Compound	Space group	Method	Formation energy [eV per atom]
CoTiGe	P-62m	PET-OMat-S (machine-learned potential)	-0.60
Hg2PdMg4	R-3m	BEEF-vdW	-0.24
Pt3WS8	C2/m	rev-vdW-DF2	-0.45
GaAlS3	Pmm2	DFT-HSE06	-0.99